DFT (r2SCAN) gives calcium gallate (CaGa2O4) (Cmcm) (fixed CaIn2O4 cell) an average nearest-neighbor distance ⟨d_NN⟩ of 2.117 Å and an average of the 6 shortest interatomic distances from the Ga site of 2.150 Å.
DFT-PBEsol predicts that Sc3Ag2Zn (P4/mmm) (fixed Sc3Ni2Zn cell) has an average nearest-neighbor distance ⟨d_NN⟩ of 2.743 Å and an average of the 8 shortest interatomic distances from the Ag site of 2.783 Å.